Calculated properties

1. monoclinic calcium gallate: r2SCAN stiffness matrix element C44 35.1 GPa, stiffness matrix element C55 44.9 GPa, stiffness matrix element C66 37.1 GPa, stiffness matrix element C15 2.4 GPa, stiffness matrix element C25 -7.0 GPa, stiffness matrix element C35 8.7 GPa
2. silver fluoride (AgF) in P6_3/mcm: r2SCAN shifted to the HSE06 gap real part of the refractive index at 589 nm with the electric field perpendicular to c 2.69, c-axis refractive index at 589 nm 2.13; vs measured: AgF (phase not stated): refractive index 1.73 (extrapolated to infinite wavelength), refractive index 1.73 (long-wavelength limit, n infinity)
3. lanthanum gallium antimonide (La4GaSb) in C2/c: r2SCAN principal component of the electric field gradient at the gallium site 7.55 ×10²¹ V/m², (Vxx − Vyy)/Vzz at the Ga site 0.18, modulus of the gallium nuclear quadrupole coupling e²Qq/h 31.2 MHz, frequency of the uppermost Ga NQR line 15.7 MHz, principal component of the electric field gradient at the antimony site 6.62 ×10²¹ V/m², (Vxx − Vyy)/Vzz at the Sb site 0.02
4. Ba-Sr-Ca compound Ba12SrCa3 in P4/mmm: r2SCAN magnetic polarization J 0.008 T, spin polarization of the density of states at the Fermi level 18 %
5. Ti2Gd2O5Te2 in I4/mmm: r2SCAN+rVV10 modulus of the titanium nuclear quadrupole coupling e²Qq/h 15.5 MHz, frequency of the uppermost Ti NQR line 3.33 MHz, principal component of the electric field gradient at the tellurium site 8.98 ×10²¹ V/m², (Vxx − Vyy)/Vzz at the Te site 0.00
6. Y-Ag-Zn compound YAg8Zn4 in I4/mmm: r2SCAN Y-4d N(EF) per eV per Y atom 1.08, Ag-4d N(EF) per eV per Ag atom 0.044, Zn-3d N(EF) per eV per Zn atom 0.007
7. La-Ru-Bi compound La4RuBi2 in I4/mmm: r2SCAN+rVV10 formation enthalpy -0.8 eV atom⁻¹
8. C17H10BrNO3 in P-1: r2SCAN+rVV10 V/N 10 Å³/atom
9. rubidium magnesium cadmium fluoride (Rb2MgCdF6) in Fm-3m: HSE06 computed smallest valence-to-conduction band separation at the same k-point 7.38 eV, computed energy gap including spin-orbit interaction 7.37 eV
10. Fe-Ni-Pt compound FeNiPt6 in P4/mmm: r2SCAN bare Drude plasma energy 5.76 eV, LSPR quality factor −ε′/ε″ (λ = 633 nm) 0.43, solar absorptance at zero transmittance 27 %, luminous transmittance T_lum for a 10 nm thin film 13 %, hyperbolic window width 0.00 eV, absorptive part ε2 of the interband dielectric function averaged from 800 to 2500 nm 65
11. Sc4PdPt2Au in R-3m: r2SCAN closest Sc–Pt contact distance 2.79 angstrom, closest Sc–Pd contact distance 2.84 angstrom, closest Sc–Au contact distance 2.88 angstrom
12. magnesium zirconium oxide (MgZr3O) in Cmcm: r2SCAN absorptive part ε2 of the interband dielectric function averaged from 800 to 2500 nm 29
13. rubidium gold zirconium selenide (Rb2Au2ZrSe4) in C222: r2SCAN+rVV10 hole effective mass along [100] 0.52 m_e, hole effective mass along [001] 0.58 m_e, hole effective mass along [010] 4.0 m_e
14. KPbScBr6 in P-31c: HSE06 computed E_gap 4.3 eV
15. strontium scandium platinum germanide (Sr2ScPt4Ge3) in P-4m2: r2SCAN bare Drude plasma energy 3.58 eV, minimum principal-axis bare plasma energy ħω_p,min 2.66 eV, energy of the lowest plasmon mode 13.99 eV, LSPR quality factor −ε′/ε″ (λ = 633 nm) 0.21, solar absorptance at zero transmittance 45 %, luminous transmittance T_lum for a 10 nm thin film 43 %
16. CuZnSb2 in Amm2: r2SCAN average Bader volume of Cu 15.4 Å^3, average Bader volume of Zn 15.2 Å^3, average Bader volume of Sb 29.2 Å^3
17. C21H21NO in P1: r2SCAN+rVV10 average Bader volume of C 10.4 Å^3, average Bader volume of H 6.5 Å^3, average Bader volume of O 17.7 Å^3, average Bader volume of N 10.1 Å^3
18. Pt-Cu-Zn compound PtCu3Zn4 in Pmma: r2SCAN V/N 13 Å³/atom
19. PbCl3F4 in P-1: r2SCAN+rVV10 average Bader volume of Pb 13.1 Å^3, average Bader volume of Cl 28.1 Å^3, average Bader volume of F 15.1 Å^3
20. In3SeBr7 in P3m1: r2SCAN+rVV10 electron effective mass m* 0.40 m_e
21. Y-Mg-Ag compound Y4MgAg5 in P4/mmm: r2SCAN L* value 78, CIELAB red-green coordinate a* 1, colour coordinate b* 8, C*ab 8
22. cadmium zinc sulfide (CdZnS2) in P3m1: r2SCAN with spin–orbit coupling r2SCAN-calculated gap including spin-orbit effects 1.87 eV
23. molybdenum tetrafluoride (MoF4) in P1: r2SCAN+U+rVV10 dE_g/dP 1.8 meV/GPa, computed V(dE_g/dV) -0.06 eV, computed aV (lowest direct gap) -0.21 eV, log-log slope of magnetic moment versus volume 0.04, K 32.5 GPa
24. CuAgSbS4 in Imma: r2SCAN shear modulus of elasticity 21.9 GPa, Young modulus 59.2 GPa, lateral contraction ratio ν 0.35, density 4.82 g/cm3, K 64.5 GPa, Ranganathan–Ostoja-Starzewski anisotropy index 1.4